DFT results

DFT (r2SCAN) predicts that Bi$_2$Ba$_5$OTe (P4/mmm) has an electron band mass of 0.25 m_0.

SevenNet-0 (machine-learned potential) predicts that Cu$_4$Zn$_2$Ni (R3m) has a frequency of the lowest Γ-point optical mode (negative values denote imaginary frequencies) of 38.85 cm-1.

DFT (r2SCAN) gives Ga$_2$Au$_2$ScMg$_2$ (R-3m) a cell volume per atom of 19 Å^3/atom.

DFT (PBEsol) predicts that RuAgF6 (R-3) (+1.2% uniaxial strain along [0001]) has a maximum site-projected spin moment of 1.975 Bohr magnetons, an E$_{strain}$ of 0.092 meV/atom and a uniaxial tensile stress (negative in compression) of 0.209 GPa.

MACE-MPA-0 (machine-learned potential) predicts that Cu$_2$USr$_2$S$_5$ (C2/m) (+1% uniaxial strain along [001]) has a cell volume per atom of 22 Å^3/atom.

DFT (r2SCAN) gives InGaTe2 (I222) (at 1 GPa) a cell volume per atom of 30 Å^3/atom.

DFT (r2SCAN) gives IrRu (P-3m1) (-1% biaxial strain in the (0001) plane) a perpendicular strain ε$_⊥$ along the (0001) normal of 0.684 %.

WC predicts that GaCo$_2$Ge (Fm-3m) (+2.25% uniaxial strain along [111], other dimensions held) has a local orbital moment on the most magnetic species of 0.027 Bohr magnetons.

CHGNet 0.3.0 (machine-learned potential) gives Ge$_3$SnHf$_2$O$_9$ (P4/mmm) (at 1.5 GPa) a cell volume per atom of 13 Å^3/atom.

MACE-MPA-0 (machine-learned potential) gives SbBi$_3$ (Im-3m) a compression modulus of 43 GPa.

When Cu2BaS2 (phase not stated) is measured, the band gap is 2.3 eV. GW (G0W0@PBE) gives ThCr2Si2-type Cu$_2$BaS$_2$ a computed band-gap energy of 0.8 eV.

DFT (r2SCAN) predicts that Y6RuO12 (R-3) has a 589 nm reflectivity of 21.28 %, a real refractive index (589 nm) of 2.487, an imaginary refractive index (589 nm) of 0.692, a real refractive index (193 nm) of 2.263 and an imaginary refractive index (193 nm) of 0.527.

r2SCAN+rVV10 gives NbScF$_8$ (Amm2) a computed band-gap energy of 4.2 eV.

AM05 gives Si2CGe (Cmm2) (+1% uniaxial strain along [001]) a density of states within about 0.4 eV of the Fermi energy of 0.065 states/eV per atom.

vdW-DF2 gives CoAsO$_4$ (C2/m) (remark: doubtful) a reciprocal of the direction-averaged inverse hole effective mass of 3.237 m_0.

DFT (r2SCAN) gives NiCu$_3$Pd$_4$Mn (Fmm2) (at 6 GPa) a cell volume per atom of 13 Å^3/atom.

HSE12 predicts that Ru$_2$CoY$_2$ (Immm) has a computed band-gap energy of 0.0 eV.

DFT (PBEsol) gives Pt$_2$Co$_3$Fe$_3$ (Fmmm) (-0.75% biaxial strain in the (010) plane) a longest center-to-vertex distance in the Fe coordination polyhedron of 2.579 Å and a perpendicular strain ε$_⊥$ along the (010) normal of 0.872 %.

hybrid DFT (HSE06) gives Pb2CdSn2S5 (R3m) a computed band-gap energy of 0.6 eV.

DFT (PBEsol) gives In$_4$CdPd (P4/mmm) a cell volume per atom of 24 Å^3/atom.

DFT (r2SCAN) gives PdNiSe$_2$ (Pnnm) a cell volume per atom of 17 Å^3/atom.

PBEsol+SOC gives Hg$_2$U (P6/mmm) a net spin moment of 1.0 μB per atom.

HLE17 predicts that TaCoGe (P4222) has a computed band-gap energy of 0.0 eV.

hybrid DFT (HSE06) gives ordered CsMg$_{0.5}$Zn$_{0.5}$AgS$_2$ (C222) a computed band-gap energy of 3.3 eV.